DFT results

1. Ni3Zn3Sn2 [Pmm2]: DFT (LDA) (remark: doubtful: it includes the strain energy of another functional's geometry) formation energy per atom -0.03 eV per atom
2. Ge5Si7 [Cm, No. 8]: DFT-PBEsol formation energy per atom 0.02 eV per atom